Computed values

## orthorhombic La2Co3Al9 (space group Cmcm)
r²SCAN, from the Fermi surface results
direction-averaged plasma frequency: 2.12 eV

## orthorhombic Be2GaGeON3 (space group Pmn2_1), temperature: 300, grain: 20
Boltzmann equation in PET-OMAD, on a structure that the potential relaxed and DFT didn't results
mean LTC in 20 nm grains at 300 K from Boltzmann transport calculations using a machine-learned force field: 4.13 W/(m·K)

## NF3 (space group R-3)
r²SCAN+rVV10 results
formation enthalpy: -0.57 eV per atom

## monoclinic Ca2Si5N8 (space group Cc)
r²SCAN, Reuss's bound at 300 K results
r2SCAN Reuss-averaged bulk modulus at 300 K: 170.1 GPa

## orthorhombic Zr2NbC2N (space group Immm)
PBEsol results
formation enthalpy: -1.14 eV per atom

## tetragonal La2Pd11Ga3Th4O10 (space group P4mm)
r²SCAN results
magnetic moment per atom: 0.00 μB/atom

## orthorhombic KBa3AgHgBi2 (201) (space group Pmm2)
r²SCAN+rVV10 results
specific surface energy: 0.54 J/m2

## beta-Cu3V2O8
HSE06, on the structure from r²SCAN+U, of the electrons alone, at long wavelengths results
birefringence δ: 0.207
refractive index (RI): 2.142

## rhombohedral ordered ScTe0.5S0.5 (space group R3m)
r²SCAN results
width of the hyperbolic energy window: 0.00 eV
C*: 11
CIE L*: 67
red–green coordinate a*: 6
b* (yellowness/blueness): 8
flat-surface absorptance averaged over the solar spectrum: 53 %

## LiZr2RhIrCuSn2 (space group R3m)
r²SCAN+rVV10 results
mean atomic volume: 16.6 Å^3/atom

## orthorhombic CaOsB2 (space group Pnma)
r²SCAN results
mean atomic volume: 12.3 Å^3/atom

## Cs2NaAs3O9 (space group P63/m)
r²SCAN results
mean atomic volume: 18.3 Å^3/atom